At the HSE06 hybrid DFT level, Li_Cd in rock-salt cadmium selenide (sublattice concentration 1/16) (remark: doubtful: it includes the strain energy of another functional's geometry) shows an energy of substitution of -0.13 eV.
According to HSE06 hybrid DFT, Ru_Co in FeCoNiAl in No. 216 (sublattice concentration 1/8) (remark: doubtful) has a total spin moment per cell of 46.68 μB.
At the rev-vdW-DF2 level, a sheet of HfSTe in P21/m (1 layer) shows a DOS near EF (about ±0.2 eV) of 0.150 states/eV per atom.
At the r2SCAN meta-GGA level, TaFeB4 in No. 191 shows a length of lattice vector a of 3.080 Å, a unit-cell parameter c of 5.866 Å, a ρ of 9.645 g/cm^3, an avg. NN distance rNN of 1.955 Å and a separation of the closest pair of atoms of 1.779 Å.
At the HSE12s level, ordered Na0.5Li0.5B6C in No. 6 shows a harmonic mean of the directional hole effective masses of 0.430 mₑ and an enthalpy of mixing ΔH_mix from the Amm2 end members LiB6C and NaB6C of 0.558 meV per atom.
According to r2SCAN meta-GGA, TiTaSi in P4/nmm has a DOS near EF (about ±0.2 eV) of 0.535 states/eV per atom.
According to DFT (PBEsol), the (100) facet of Ir8Co in No. 139 (film 8.0 angstroms in thickness) has a surface energy σ of 3.36 J/m^2.
At the r2SCANh level, ScAgS2 in No. 156 shows a computed VBM–CBM gap of 2.55 eV.
At the HSE06 hybrid DFT level, ordered Sn0.1Ge0.3Si0.6 in No. 44 shows a computed largest energy gap near the Fermi level of 0.610 eV and a computed HOMO-LUMO gap of 0.610 eV.
According to r2SCAN+rVV10, B substituting for N (site 3 of 3) in Hf3ZrN3 in R3m (1 in 12) has a DOS near EF (about ±0.4 eV) of 0.425 states/eV per atom.
At the optB88-vdW level, TaMo3 in C2/m (remark: doubtful: it includes the strain energy of another functional's geometry) shows an E_form of -0.12 eV per atom.
At the r2SCAN meta-GGA level, Sc3ZrGe2C2 in P3m1 shows a length of lattice vector a of 3.332 Å and a unit-cell parameter c of 13.82 Å.